Computed values

LDA predicts that AlB2N3 in Cmcm has a theoretical smallest direct gap of 3.382 eV.
PBEsol gives rhombohedral barium metatitanate (P = 4 GPa) a theoretical smallest direct gap of 2.702 eV. As measured, BaTiO3 (tetragonal, P4mm) at ambient pressure has a smallest direct gap of 3.13 eV (single crystal, 298 K, from k^2 extrapolation, optical absorption edge).
PBE gives scandium(III) phosphate (ScPO4) in I-4 a theoretical smallest direct gap of 5.170 eV.
r2SCAN predicts that SiSSe in P3m1 has a theoretical smallest direct gap of 1.786 eV.